Computed values

compound	symmetry	theory	result	expt.
SrPd3Zn2	P6/mmm	r2SCAN meta-GGA	volumetric mass density 8.04 g/cc; energy above the convex hull of competing phases 23 meV/atom; atomization energy per atom 3.49 eV atom⁻¹; Fermi-level density of states 0.30 per eV per atom	-
RuCu2AlSi	P4/nmm	DFT (PBEsol)	volumetric mass density 7.68 g/cc; Fermi-level density of states 0.24 per eV per atom	-
BaPtIn2	Cmcm	r2SCAN meta-GGA	volumetric mass density 8.61 g/cc; energy above the convex hull of competing phases -40 meV/atom; atomization energy per atom 3.91 eV atom⁻¹; Fermi-level density of states 0.41 per eV per atom	-
GaSi2P	Pmm2	r2SCAN meta-GGA	volumetric mass density 3.22 g/cc; energy above the convex hull of competing phases 28 meV/atom; atomization energy per atom 4.13 eV atom⁻¹	-
rutile-type silicon dioxide	-	r2SCAN meta-GGA	volumetric mass density 4.27 g/cc; energy above the convex hull of competing phases 143 meV/atom; atomization energy per atom 6.33 eV atom⁻¹	density = 4.28 g/cm³ (stishovite, ambient conditions), cohesive energy = 1809.7 kJ/mol (stishovite, 298 K, enthalpy of atomisation from thermochemical data)
CaP5	P21/m	r2SCAN meta-GGA	volumetric mass density 2.61 g/cc; energy above the convex hull of competing phases 61 meV/atom; atomization energy per atom 3.62 eV atom⁻¹; Fermi-level density of states 0.28 per eV per atom	-
CsCu3S2	P-3m1	r2SCAN+rVV10	volumetric mass density 4.10 g/cc; energy above the convex hull of competing phases 14 meV/atom; atomization energy per atom 3.80 eV atom⁻¹	-
Cs3TlF4	Pm-3m	r2SCAN+rVV10	volumetric mass density 5.63 g/cc; energy above the convex hull of competing phases 37 meV/atom; atomization energy per atom 3.66 eV atom⁻¹	-
Ca2Pt2In	C2/c	r2SCAN meta-GGA	volumetric mass density 8.58 g/cc; energy above the convex hull of competing phases -34 meV/atom; atomization energy per atom 4.57 eV atom⁻¹; Fermi-level density of states 0.32 per eV per atom	-
Rb2WO3(TeO3)	R3m	r2SCAN meta-GGA	volumetric mass density 5.97 g/cc; atomization energy per atom 4.79 eV atom⁻¹	-
CdCN2	R3m	r2SCAN meta-GGA	volumetric mass density 4.02 g/cc; energy above the convex hull of competing phases 125 meV/atom; atomization energy per atom 4.46 eV atom⁻¹	-
Rb6Ca5In4Cl20	P1	r2SCAN+rVV10	volumetric mass density 2.77 g/cc; energy above the convex hull of competing phases 54 meV/atom; atomization energy per atom 3.71 eV atom⁻¹	-
BaTl2Pb2	I4/mmm	r2SCAN meta-GGA	volumetric mass density 8.95 g/cc; energy above the convex hull of competing phases 80 meV/atom; atomization energy per atom 2.68 eV atom⁻¹; Fermi-level density of states 0.48 per eV per atom	-
Ca2PbCl6	P-31m	DFT (PBEsol)	volumetric mass density 3.00 g/cc	-
NaSnP	P6_3mc	r2SCAN meta-GGA	volumetric mass density 3.74 g/cc; energy above the convex hull of competing phases -45 meV/atom; atomization energy per atom 2.97 eV atom⁻¹	-
FrGeCl3	Cmc2_1	r2SCAN+rVV10	volumetric mass density 4.25 g/cc; energy above the convex hull of competing phases -43 meV/atom	-